Simulation summary

Calculations on the Si vacancy on the Si termination of C11b-phase MoSi$_{2}$(112) (most stable rearrangement of the surface atoms found with 1×1 periodicity) with PBEsol + transition-state theory with r2SCAN vibrations (remark: the same calculation in r2SCAN missed its lab check on pure metals' adatoms; may depend on the cell's size; this form of the face wouldn't be stable in equilibrium) yield a log10 of the single-defect diffusivity in the [11$\bar{1}$] direction in cm² s⁻¹ at 300 °C of -11.0.
With PBEsol ΔSCF on r2SCAN+rVV10 geometries, we obtain for an O atom (in CO; bonded to C) of reacted Co(CO)3(NO) (split into C2CoNO3 (on Ir) and CO (on Ir)) on uncovered (111) face of iridium (adsorbate coverage of 0.98 per nm²) (remark: not checked against measurements; other products may be lower) an O 1s BE shift (after adding the work function of the surface without adsorbates, reference: O attached to C in Co(CO)$_{3}$(NO) vapor) of -2.32 eV.
With r2SCAN+rVV10, we obtain for AlMe2(OiPr) adsorbed on fluorinated rutile TiO2(110), with 5.2 terminal F and 5.2 bridging F per nm² (adsorbed as the whole molecule, 0.87 per square nanometre) (remark: the surface is metastable, as it has a lower form; at best metastable, as a reacted form is lower in r2SCAN+rVV10; a bond of the surface opens) a distortion energy of the surface on adsorption of 3.25 eV, a deformation energy of the adsorbate of 1.41 eV, an interaction energy between the deformed adsorbate and the deformed surface of -6.34 eV and an E$_{ads}$,nl (nonlocal dispersion part of the adsorption energy) of -0.50 eV.
With rev-vdW-DF2, we obtain for SiFI₂* on Si-terminated Mo₅Si₃(110) a shortest bond from adsorbate Si to surface Si of 2.53 Å, a d(I_ads–Mo_surf), shortest of 2.83 Å, an intra-adsorbate F–Si bond length of 1.64 Å and an intra-adsorbate Si–I bond length of 2.91 Å.
Calculations on a defect pair of a Ga antisite on the As site and O replacing As (Ga$_\text{As}$–O$_\text{As}$) in zincblende gallium(III) arsenide (lowest-energy structure taken separately for each charge) with DD-r2SCAN (remark: the spin is unsure) yield a lowest principal value of the elastic dipole tensor for q = +1, E$_{F}$ = E$_{VBM}$ (positive = expansive) of -15.1 eV, an intermediate principal value of the elastic dipole tensor (positive = expansive) for charge state +1, Fermi level at the VBM of -5.7 eV and a largest elastic dipole eigenvalue at charge +1, Fermi energy at the valence-band maximum (positive if the lattice expands) of 8.2 eV.
With rev-vdW-DF2, we obtain for the band of the symmetric Ru-Mo stretch of Mo bonded to three Cl and four Ru (mixed with the motion of the slab's own bonds; Mo-Cl stretch of Cl bonded to Mo and Ru; one mode per cell) at the reacting site after the step MoCl4* → MoCl3* + Cl* (earlier: MoCl5 dissociates at its bond to Cl) on uncovered (0001) face of ruthenium (in-plane cell area of 1.0 nm²) (remark: the product may have lower forms) a mean internuclear distance r of the bonds taking part in the stretch of 2.245 Å.
Calculations on an ordered monolayer of the phosphonic acid C6H2F5O3P (R-PO(OH)2 → RPO3H* + ½ H2, R = pentafluorophenyl) on bare Mo(110) (3.58 molecules per nm², 2 per cell) with rev-vdW-DF2 (remark: not checked against measurements) yield a monolayer formation energy per molecule from the uncoated substrate and the vapor (negative values favorable) of -3.08 eV, an energy change per unit area on reaction of the gas with the uncoated surface (negative if energy is released) of -11.0 eV/nm² and a substrate work function before coating of 4.82 eV.
Calculations on a C atom (in C5H7O2; bonded to H and 2 C) of reacted acetylacetone (enol) (split into C5H7O2 (on Zr) and H (on O)) on clean monoclinic ZrO$_{2}$(001) slab (adsorbate coverage of 0.93 per nm²) with PBEsol ΔSCF on r2SCAN+rVV10 geometries (remark: not checked against measurements; the surface is metastable, as it has a lower form; other products may be lower) yield a C 1s binding energy shift relative to C bonded to H and 2 C in gas-phase acetylacetone of 0.12 eV.
With HISS, we obtain for a C dangling bond (backed by three Si) near the interface of SiO2 on the polar faces of 4H-SiC (0.8 Å into the 4H-SiC from interface 2, the C face, (000-1), of 4H-SiC against SiO2, total charge +1, reaction: among the atoms of C-H + H in a bond of the channel, a step that breaks C-H and Si-H and forms C-H and C-Si) (remark: one path at one site in one model; a more direct path may be much lower; the same calculation in HSE06 missed its lab check) an E_‡ relative to the neutral dangling bond, gas-phase H$_{2}$ and a separate hole at the 4H-SiC VBM of -1.28 eV.
Calculations on antipolar orthorhombic (Pbca) Hf0.5Zr0.5O2 with Lu on 6.25% of the cation sites and compensating vacancies on 1.56% of the O sites (clamped to the polar phase's (001) plane at -2% biaxial strain, in its own lowest orientation, one quasi-random Hf15Zr15Lu2O63 cell) with HSE06 on r2SCAN+rVV10 geometries (remark: not checked against measurements) yield a computed bandgap (counting any defect levels) of 5.1 eV.
Calculations on gaseous GaH2(PH3) (name: dihydrido(phosphine)gallium) with binary-encounter-Bethe (BEB) theory on G0W0 levels//ωB97X-D3(BJ) (remark: not checked against measurements) yield a k$_{ion}$ (Maxwellian electrons, k$_{BT}$ = 2 eV) of 9.7e-16 m³/s, a k$_{ion}$ (Maxwellian electrons, k$_{BT}$ = 3 eV) of 4.7e-15 m³/s, a k$_{ion}$ (Maxwellian electrons, k$_{BT}$ = 5 eV) of 2.1e-14 m³/s and a k$_{ion}$ (Maxwellian electrons, k$_{BT}$ = 10 eV) of 8.5e-14 m³/s.
Calculations on the reaction O-SnMe3* + H2O → O-SnMe2(OH)* + CH4 (co-reactant's ligand exchange; following O-H* + SnMe4 → O-SnMe3* + CH4; the grafted Sn is bonded to one O of the surface) on OH-terminated α-cristobalite SiO$_{2}$(101) with 4.9 OH nm⁻² as single silanols (in-plane supercell area of 1.63 nm²) with r2SCAN+rVV10 (remark: this method missed its lab check on barriers) yield an activation energy from the adsorbed state of 1.55 eV, a saddle-point energy relative to the reactant asymptote of 0.76 eV and a transition-state energy relative to the adsorbed products of 1.81 eV.